DFT results

## clean Si(100)-p(2×2) with buckled dimers, Si atom (in C3H9OSi; bonded to O and 3 C) of reacted SiMe3(OMe) (split into C3H9OSi (on Si) and CH3 (on Si)), coverage 0.85 per nm²
r²SCAN+rVV10 results
remark: other products may be lower
bonded Si–O distance: 1.66 Å
minimum Si–C bond length: 1.86 Å
longest Si–C bond: 1.87 Å
vertical position with respect to the top non-H surface atom prior to adsorption: 2.4 Å